Task: estimate the PBEsol result for ordered Sn0.5Ge0.5 (P-3m1, no. 164) (under 2 GPa).
Answer: resistivity times mean free path, ρλ (in the basal plane) 31.07 10⁻¹⁶ Ω m² and resistivity times mean free path, ρλ (along c) 58.00 10⁻¹⁶ Ω m²

Q: What does SevenNet-l3i5 (machine-learned potential) give for ScTiB4 (Immm, no. 71)?
A: The bulk modulus is 219 GPa.

Q: What does HSE06 give for PbZn5S4Te2 (Cm, no. 8)?
A: The calculated smallest direct gap is 2.244 eV.

Task: estimate the MS0 result for BeZnGe2As4 (I-42m, no. 121) (remark: doubtful: it includes the strain energy of another functional's geometry).
Answer: formation energy -0.20 eV per atom

Task: estimate the HISS result for Y3Sb2S (P-3m1).
Answer: volume 26.6 Å³ per atom

Task: estimate the LAK result for Mg4RhAg (P4/mmm).
Answer: density of states within about 0.2 eV of the Fermi level 0.270 states/eV per atom

Q: What does DD-RSH-CAM give for Bi2STeBr2 (P3m1, no. 156) (constrained to the Bi2STeCl2 lattice)?
A: The calculated band gap is 1.72 eV.

Task: estimate the MACE-MPA-0 (machine-learned potential) result for HfTiWN3 (I4mm).
Answer: volume 10.8 Å³ per atom

Q: What does TM give for Cu3TaS3Te (R3m)?
A: The calculated band gap is 1.55 eV.

Q: What does r2SCAN give for MgCdHgS3 (Cm)?
A: The density is 4.873 g/cm³, the mean distance to the nearest neighbour is 2.484 Å, the lattice constant a is 13.63 Å, the lattice constant b is 4.128 Å, the lattice constant c is 5.800 Å and the β of the conventional cell is 115.2 °.

Q: What does LDA give for Ba2Cd2Au4ZnAg (C222, no. 21) (remark: doubtful)?
A: The density of states within about 0.2 eV of the Fermi level is 0.395 states/eV per atom.

Task: estimate the rVV10 result for Sb2SSe2 (C2/m, no. 12).
Answer: volume 28.1 Å³ per atom